When a Ga atom (bonded to 4 O at 1.82 to 1.87 Å) in a-Ga-Zn-O (cation ratio Ga:Zn = 1:1) (non-defective cell, melt-quench realization 4) is calculated with HSE06 on r²SCAN geometries (remark: such values missed their lab check; a learned potential made the glass), the ⁷¹Ga C_Q is -14.0 MHz.
We ran r²SCAN on a Ga atom (bonded to 5 O; to 6 O without the defect; 2.10 Å from the defect) at an O vacancy (charge +2; the missing O was bonded to 4 Ga; nearest metals Ga at 2.1 Å, Ga at 2.2 Å, Ga at 2.3 Å, Ga at 2.5 Å and Ga at 3.4 Å) in amorphous form of Ga<sub>2</sub>O<sub>3</sub> (remark: such values missed their lab check; a learned potential made the glass) and found that its ⁷¹Ga C_Q is 18.0 MHz and its quadrupolar asymmetry is 0.86.
When a Ga atom (bonded to 4 O; 2.70 Å from the defect) at interstitial H (charge +1; as a hydroxyl; nearest metals Ga at 2.3 Å, In at 2.6 Å, In at 2.6 Å, Ga at 2.7 Å and Ga at 2.7 Å) in a-In-Ga-O (cation ratio In:Ga = 1:2) is calculated with LAK on r²SCAN geometries (remark: such values missed their lab check; a learned potential made the glass), the ⁷¹Ga C_Q is -14.1 MHz.
When a Ga atom (bonded to 4 O; 3.88 Å from the defect) at an O vacancy with one H 2.3 Å away (charge -1; as H on metal; the missing O was bonded to 2 In and 1 Ga; the metals nearest to the vacant site are Ga at 1.4 Å, In at 1.8 Å, In at 2.2 Å, Ga at 3.3 Å and Zn at 3.5 Å) in a-InGaZnO<sub>4</sub> cooled at a rate of 3 × 10¹² K/s is calculated with r²SCAN (remark: such values missed their lab check; a learned potential made the glass; metals trap two of the electrons, and in HSE06 such forms are almost never as stable as charge +1), the ⁷¹Ga C_Q is -13.6 MHz and the quadrupolar asymmetry is 0.72.
We ran HSE06 on r²SCAN geometries on a Ga atom (bonded to 4 O; 3.05 Å from the defect) at interstitial H (charge -1; as H on metal; nearest metals Ga at 1.6 Å, Zn at 2.0 Å, Ga at 3.1 Å, Zn at 3.1 Å and Zn at 3.2 Å) in a-Ga-Zn-O (cation ratio Ga:Zn = 5:1) (remark: such values missed their lab check; a learned potential made the glass; usually not the lowest form at this charge; includes a lasting rearrangement of the glass) and found that its ⁷¹Ga C_Q is -10.8 MHz.
We ran r²SCAN on a Ga atom (bonded to 4 O; 3.77 Å from the defect) at an O vacancy (charge 0; the missing O was bonded to 1 Ga and 2 Zn; nearest metals Zn at 1.5 Å, Ga at 1.7 Å, Zn at 1.9 Å, Ga at 3.2 Å and In at 3.6 Å) in amorphous In-Ga-Zn oxide (In:Ga:Zn = 1:4:1) (remark: such values missed their lab check; a learned potential made the glass; includes a lasting rearrangement of the glass; the sign means little, as η is near 1) and found that its ⁷¹Ga C_Q is -24.3 MHz and its quadrupolar asymmetry is 0.94.
When a Ga atom (bonded to 5 O; 2.42 Å from the defect) at interstitial H (charge -1; as H on metal; nearest metals Ga at 1.6 Å, Ga at 2.3 Å, Ga at 2.4 Å, Ga at 2.9 Å and In at 3.2 Å) in amorphous In-Ga oxide (In:Ga = 1:5) is calculated with LAK on r²SCAN geometries (remark: such values missed their lab check; a learned potential made the glass; usually not the lowest form at this charge), the ⁷¹Ga C_Q is 20.7 MHz.
We ran HSE06 on r²SCAN geometries on a Ga atom (bonded to 4 O at 1.84 to 1.91 Å) in a-In–Ga–Zn–O with cation ratio In:Ga:Zn = 2:3:1 (non-defective cell, melt-quench realization 8) (remark: such values missed their lab check; a learned potential made the glass) and found that its ⁷¹Ga C_Q is 12.0 MHz.
When a Ga atom (bonded to 4 O at 1.83 to 1.91 Å) in a-Ga-Zn-O (cation ratio Ga:Zn = 2:1) (non-defective cell, melt-quench realization 8) is calculated with r²SCAN (remark: such values missed their lab check; a learned potential made the glass), the ⁷¹Ga C_Q is 21.3 MHz and the quadrupolar asymmetry is 0.52.